First-principles data

r2SCAN+U predicts that monoclinic Bi2ScCrO6 (No. 14) has an electrons per atom (filled shells, Bi 6s) of 1.8, a band centre from the valence band top (filled shells, Bi 6s) of -8.77 eV, an electrons per atom (filled shells, Bi 6p) of 1.3, a band centre from the valence band top (filled shells, Bi 6p) of -4.40 eV, an electrons per atom (filled shells, Sc 3d) of 1.2 and a band centre from the valence band top (filled shells, Sc 3d) of -3.80 eV. r²SCAN gives monoclinic Na(N2H4)2(BH4) (No. 9) an electrons per atom (filled shells, B 2p) of 2.8, a band centre from the valence band top (filled shells, B 2p) of -1.33 eV, an electrons per atom (filled shells, N 2p) of 3.9, a band centre from the valence band top (filled shells, N 2p) of -3.84 eV, an electrons per atom (filled shells, H 1s) of 0.6 and a band centre from the valence band top (filled shells, H 1s) of -4.00 eV. r2SCAN+rVV10 predicts that triclinic GaS2 (No. 2) has an electrons per atom (filled shells, Ga 4s) of 1.0, a band centre from the valence band top (filled shells, Ga 4s) of -8.24 eV, an electrons per atom (filled shells, Ga 4p) of 1.6, an electrons per atom (filled shells, S 3p) of 4.4 and a band centre from the valence band top (filled shells, S 3p) of -3.60 eV. r²SCAN gives NbVSn (I4mm) an electrons per atom (filled shells, Sn 5p) of 2.8 and a band centre from the Fermi level (filled shells, Sn 5p) of -3.53 eV. r2SCAN+rVV10 predicts that orthorhombic Ac3AlS6 (No. 36) has an electrons per atom (filled shells, Al 3p) of 1.6, an electrons per atom (filled shells, Ac 6d) of 1.7, an electrons per atom (filled shells, Ac 5f) of 0.5, a band centre from the valence band top (filled shells, Ac 5f) of -2.35 eV, an electrons per atom (filled shells, S 3p) of 4.7 and a band centre from the valence band top (filled shells, S 3p) of -1.76 eV. r²SCAN predicts that orthorhombic Mg5Pd2Pt (No. 55) has an electrons per atom (filled shells, Pd 4d) of 9.7, a band centre from the Fermi level (filled shells, Pd 4d) of -3.09 eV, an electrons per atom (filled shells, Pt 5d) of 9.5 and a band centre from the Fermi level (filled shells, Pt 5d) of -3.41 eV. r²SCAN predicts that La8AuGa2 (C2/m) has an electrons per atom (filled shells, La 5d) of 2.3, a band centre from the Fermi level (filled shells, La 5d) of -1.24 eV, an electrons per atom (filled shells, La 4f) of 0.1, a band centre from the Fermi level (filled shells, La 4f) of -0.89 eV, an electrons per atom (filled shells, Au 5d) of 9.5 and a band centre from the Fermi level (filled shells, Au 5d) of -5.16 eV. r²SCAN predicts that rhombohedral Sc12MoC7 (No. 148) has an electrons per atom (filled shells, Sc 3d) of 1.8, a band centre from the Fermi level (filled shells, Sc 3d) of -1.79 eV, an electrons per atom (filled shells, Mo 4d) of 4.8, an electrons per atom (filled shells, C 2p) of 3.4 and a band centre from the Fermi level (filled shells, C 2p) of -2.49 eV.